Computed values

CaHfN$_2$ (space group R$\bar{3}$m, No. 166); DFT-HSE06; calculated direct band gap 2.34 eV; calculated band-gap energy (incl. SOC) 1.41 eV; volumetric mass density 7.88 g/cm3; energy above the convex hull of competing phases -178 meV per atom
FrAl$_2$SbTe$_2$ (space group P$\bar{4}$m2, No. 115); r2SCAN+D4; volumetric mass density 5.21 g/cm3; energy above the convex hull of competing phases 53 meV per atom
CaSi$_2$B$_2$O$_8$ (space group Pnma, No. 62); DFT-r2SCAN; volumetric mass density 2.99 g/cm3; cohesive energy E$_c$ 6.57 eV/atom; vs experimental value: density = 3 g/cm³ (danburite, single crystal)
Li$_6$BaCa$_3$P$_2$N$_8$ (space group P$\bar{3}$m1, No. 164); DFT-HSE06; calculated direct band gap 2.78 eV; calculated band-gap energy (incl. SOC) 2.21 eV
K$_2$Si$_2$O$_5$ (space group I4/m, No. 87); r2SCAN, with faces that a learned potential relaxed and DFT didn't; nanoparticle formation energy ΔE$_f$ at a size of 5 nm, using slab models relaxed only with a machine-learned interatomic potential -2.638 eV/atom
CsCo$_4$O$_8$ (space group P6$_3$/mmc, No. 194), (0001) facet; DFT-r2SCAN; surface energy per unit area 0.28 J/m2
Mg$_7$NiO$_8$ (space group P4/mmm, No. 123), face: (0 0 1); r2SCAN+U, with faces that a learned potential relaxed and DFT didn't; nanoparticle formation energy ΔE$_f$ at a size of 5 nm, using slab models relaxed only with a machine-learned interatomic potential -2.728 eV/atom
BiCoTeO$_6$ (space group P$\bar{3}$1c, No. 163); DFT-r2SCAN; ΔE$_f$ -1.27 eV/atom